Within r²SCAN+U, the (001) surface of MnCa$_{4}$O$_{5}$ (I4/m, #87) is found to have a γ$_{surf}$ of 0.76 J/m^2.
Within r²SCAN+rVV10, WLa$_{6}$O$_{12}$ (R-3, #148) is found to have a cell volume per atom of 15.9 Å³/atom.
The (10-11) surface of TiDySbO$_{6}$ (P312, #149) was studied in DFT-r2SCAN, where its γ$_{surf}$ equals 1.09 J/m^2.
Within r²SCANh, double perovskite tricalcium tungstate is found to have a high-frequency dielectric constant of 3.86, a frequency of the softest optical mode at the Brillouin-zone center of 78 1/cm and a maximum zone-center phonon frequency with LO-TO splitting of 828 1/cm.
AlZn$_{3}$Mg$_{2}$ (R-3m, #166) was studied in DFT-r2SCAN, where its E$_{form}$ equals -0.10 eV per atom.
Within r²SCAN+rVV10, CdLi$_{2}$Ge (Fm-3m, #225) is found to have a cell volume per atom of 16.0 Å³/atom.
MoTaN (P4/nmm, #129) was studied in the bands' velocities (r²SCAN, with PBEsol's spin-orbit correction), where its bare plasma frequency from the r2SCAN functional, after any correction for spin-orbit effects equals 5.39 eV.
Cd$_{4}$O$_{3}$Se (I-42m, #121) was studied in DFT-r2SCAN, where its ρ equals 6.42 g/cm³, its energy above the convex hull of competing phases equals 114 meV/atom and its energy of cohesion equals 2.92 eV per atom.
Within r²SCAN+rVV10, the (10-14) surface of ZnLi$_{3}$F$_{6}$ (R3, #146) is found to have a γ$_{surf}$ of 0.53 J/m^2.
Within DFT-r2SCAN, HgPb4 (I4/m) is found to have an E$_{form}$ of 0.01 eV per atom.
SnCaSr (Pnma, #62) (temperature: 300, bands: hse06, carriers: electrons, doping: 19) was studied in strained cells' levels (r²SCAN, without spin-orbit coupling), where its electron deformation potential equals 2.5 eV.
BaVO3 (Pm-3m) was studied in DFT-r2SCAN, where its calculated electronic band gap equals 0.00 eV.
ordered PbZr$_{0.5}$Ti$_{0.5}$O$_{3}$ (I4mm, #107) was studied in DFT-r2SCAN, where its E$_{form}$ equals -2.62 eV per atom.
Within r²SCAN+rVV10, In$_{2}$Mg$_{2}$Te$_{5}$ (C2, #5) is found to have an E$_{form}$ of -0.68 eV per atom.
Within DFT-HSE06, ordered CaTe$_{0.25}$S$_{0.75}$ (Pm-3m, #221) is found to have a calculated direct gap E$_{g}$^dir of 3.03 eV, a calculated fundamental gap including spin–orbit effects of 2.87 eV, a ρ of 3.11 g/cm³ and an energy above the convex hull of competing phases of 99 meV/atom.
Within DFT-r2SCAN, HfNiP (Pnma) is found to have a ratio of the second-largest to the largest principal plasma energy of 0.84, a planar-surface α$_{s}$ of 50 %, a visible light transmittance of a film 200 nm thick of 0.00 %, a plasmonic FOM (−Re ε/Im ε) at 555 nm of 0.00, a spectral reflectance at 555 nm of 48 % and a reflectance difference between polarizations at 555 nm of 12 points.